Calculated properties

Cd2HgBr3I3 in I-4m2, no. 119, at p = 0.5 GPa; PBE+D3(BJ) (remark: doubtful); near-Fermi-level density of states (DOS, window half-width ≈ 0.2 eV) 0.050 states/eV per atom
CdI2-type TiTe2; r2SCAN+rVV10; near-Fermi-level density of states (DOS, window half-width ≈ 0.2 eV) 0.398 states/eV per atom; average Fermi velocity 4.016 10⁵ m/s